First-principles data

crystal	space group	functional	v_L [km s⁻¹]	transverse acoustic velocity [km s⁻¹]	Debye temperature [K]
KAl3(SO4)2(OH)6	R-3m	r²SCAN+rVV10	7.15	4.44	684